Crystal  Symmetry  Method  Result
orthorhombic Ag2SbS3  Imm2, orthorhombic  r2SCAN+rVV10  free-carrier plasma energy without interband screening 2.49 eV; lowest of the three principal unscreened plasma energies 0.85 eV; lowest plasmon excitation energy 16.56 eV; total solar absorptance of an opaque surface 68 %; luminous transmittance of a 10 nm thick film 76 %; spectral width of the indefinite-permittivity range 0.23 eV
Pd3Au  Imm2  r2SCAN  free-carrier plasma energy without interband screening 5.21 eV; lowest of the three principal unscreened plasma energies 4.69 eV; lowest plasmon excitation energy 23.22 eV; localized surface plasmon resonance quality factor −ε1/ε2 at 633 nm 0.50; total solar absorptance of an opaque surface 31 %; luminous transmittance of a 10 nm thick film 25 %
tetragonal GaAg3Ba2Ge4  P-4m2, tetragonal  r2SCAN  free-carrier plasma energy without interband screening 4.20 eV; lowest of the three principal unscreened plasma energies 2.43 eV; lowest plasmon excitation energy 11.98 eV; total solar absorptance of an opaque surface 42 %; luminous transmittance of a 10 nm thick film 32 %; spectral width of the indefinite-permittivity range 0.00 eV
hexagonal In6MgCa  P-6m2, hexagonal  r2SCAN  free-carrier plasma energy without interband screening 6.92 eV; lowest of the three principal unscreened plasma energies 6.78 eV; lowest plasmon excitation energy 11.33 eV; localized surface plasmon resonance quality factor −ε1/ε2 at 633 nm 2.0; total solar absorptance of an opaque surface 14 %; luminous transmittance of a 10 nm thick film 18 %
tetragonal Au2RhSc  I4/mmm, tetragonal  r2SCAN  free-carrier plasma energy without interband screening 3.56 eV; lowest of the three principal unscreened plasma energies 2.95 eV; lowest plasmon excitation energy 6.55 eV; total solar absorptance of an opaque surface 45 %; luminous transmittance of a 10 nm thick film 19 %; spectral width of the indefinite-permittivity range 0.00 eV
orthorhombic SnSrSb  Cmcm, orthorhombic  r2SCAN+rVV10  free-carrier plasma energy without interband screening 3.45 eV; lowest of the three principal unscreened plasma energies 2.65 eV; lowest plasmon excitation energy 12.63 eV; total solar absorptance of an opaque surface 55 %; luminous transmittance of a 10 nm thick film 36 %; spectral width of the indefinite-permittivity range 0.35 eV
cubic RhNiSc2  Fm-3m, cubic  r2SCAN  free-carrier plasma energy without interband screening 5.81 eV; lowest plasmon excitation energy 11.45 eV; localized surface plasmon resonance quality factor −ε1/ε2 at 633 nm 0.38; total solar absorptance of an opaque surface 41 %; luminous transmittance of a 10 nm thick film 52 %; mean ε2 over 800–2500 nm (interband only, no Drude term) 20
orthorhombic Ga2RhBa  Cmcm, orthorhombic  r2SCAN  free-carrier plasma energy without interband screening 3.85 eV; lowest of the three principal unscreened plasma energies 2.67 eV; lowest plasmon excitation energy 11.29 eV; localized surface plasmon resonance quality factor −ε1/ε2 at 633 nm 0.52; total solar absorptance of an opaque surface 41 %; luminous transmittance of a 10 nm thick film 42 %
monoclinic Ag5Br4Cl2  C2/m, monoclinic  r2SCAN+rVV10  free-carrier plasma energy without interband screening 1.28 eV; lowest of the three principal unscreened plasma energies 0.68 eV; lowest plasmon excitation energy 1.48 eV; width of the transparent region above the plasmon frequency 0.00 eV; total solar absorptance of an opaque surface 83 %; luminous transmittance of a 10 nm thick film 94 %
rhombohedral ZnRh4Ti3  R-3m, rhombohedral  r2SCAN  free-carrier plasma energy without interband screening 3.42 eV; lowest of the three principal unscreened plasma energies 3.22 eV; lowest plasmon excitation energy 12.58 eV; total solar absorptance of an opaque surface 48 %; luminous transmittance of a 10 nm thick film 21 %; spectral width of the indefinite-permittivity range 0.00 eV
NaAg5Cl8  I-4  r2SCAN+rVV10  free-carrier plasma energy without interband screening 1.47 eV; lowest of the three principal unscreened plasma energies 1.10 eV; lowest plasmon excitation energy 16.85 eV; total solar absorptance of an opaque surface 79 %; luminous transmittance of a 10 nm thick film 89 %; spectral width of the indefinite-permittivity range 0.00 eV
rhombohedral Mo8Zr3Sc  R3m, rhombohedral  r2SCAN  free-carrier plasma energy without interband screening 4.81 eV; lowest of the three principal unscreened plasma energies 4.51 eV; lowest plasmon excitation energy 10.38 eV; localized surface plasmon resonance quality factor −ε1/ε2 at 633 nm 0.05; total solar absorptance of an opaque surface 35 %; luminous transmittance of a 10 nm thick film 11 %
hexagonal CrTaSi  P-62m, hexagonal  r2SCAN  free-carrier plasma energy without interband screening 1.99 eV; lowest of the three principal unscreened plasma energies 1.65 eV; lowest plasmon excitation energy 21.67 eV; total solar absorptance of an opaque surface 42 %; luminous transmittance of a 10 nm thick film 15 %; spectral width of the indefinite-permittivity range 0.00 eV
cubic ZnCu6O8  Fm-3m, cubic  r2SCAN  free-carrier plasma energy without interband screening 1.54 eV; total solar absorptance of an opaque surface 70 %; luminous transmittance of a 10 nm thick film 54 %; mean ε2 over 800–2500 nm (interband only, no Drude term) 8.9
tetragonal RuFe2Ti3  P4/mmm, tetragonal  r2SCAN  free-carrier plasma energy without interband screening 3.27 eV; lowest of the three principal unscreened plasma energies 1.78 eV; lowest plasmon excitation energy 10.76 eV; total solar absorptance of an opaque surface 43 %; luminous transmittance of a 10 nm thick film 13 %; spectral width of the indefinite-permittivity range 0.00 eV
hexagonal Ti3Mg  P-6m2, hexagonal  r2SCAN  free-carrier plasma energy without interband screening 2.75 eV; lowest plasmon excitation energy 9.91 eV; localized surface plasmon resonance quality factor −ε1/ε2 at 633 nm 0.23; total solar absorptance of an opaque surface 39 %; luminous transmittance of a 10 nm thick film 26 %; mean ε2 over 800–2500 nm (interband only, no Drude term) 47